Calculated properties

Zr2Ni2ZnGe in Amm2, +1% uniaxial strain along [010] / DFT (PBE) / longest Zr bond length in the first coordination shell 3.352 Å / mean transverse normal strain -0.263 %